First-principles data

r2SCAN+rVV10 predicts that a B atom (bonded to 3 Cl, and to O of the surface) of intact adsorbed BCl3 on ZrO2(-111) (monoclinic, hydroxylated, bridging OH at 4.5 nm⁻²) (coverage 0.75 per nm²) (remark: a bond of the surface opens) has a length of the shortest boron–chlorine bond of 1.88 angstrom, a longest B–Cl bond of 1.93 angstrom, a distance from adsorbate B to the bonded surface O atom of 1.40 angstrom and a height along the surface normal, measured from the adsorbate-free slab's topmost heavy atom of 0.6 angstrom.

r²SCAN gives the Lu_{Hf}–Ti_{Hf} center in monoclinic HfO2 [P2_1/c] (in its lowest form at each charge) (remark: not checked against measurements) a lowest principal value of the force dipole tensor at defect charge q = -1, Fermi level at the top of the valence band (positive when it dilates the crystal) of -3.5 eV, an elastic dipole P_mid (intermediate eigenvalue, positive for outward expansion of the crystal), charge -1, E_F = VBM of 0.8 eV and a largest principal value of the elastic dipole tensor in charge state -1 with the Fermi level at the VBM (positive for lattice expansion) of 4.4 eV.